Computed values

At the r²SCAN level, a Ga atom (bonded to 4 O; 3.78 Å from the defect) at an O vacancy (charge 0; the missing O was bonded to 1 In, 1 Ga and 2 Zn; nearest metals Ga at 1.5 Å, In at 1.9 Å, Zn at 2.2 Å, Zn at 2.5 Å and In at 3.5 Å) in amorphous InGaZnO₄ cooled from the melt at 270 K/ps (remark: not checked against measurements; a learned potential made the glass; with the core hole its sign may differ) shows an initial-state gallium 1s core-electron binding energy minus its mean value in the film without defects of 0.04 eV and a Ga 1s binding energy shift in the initial-state approximation, relative to the same atom without the defect of 0.01 eV.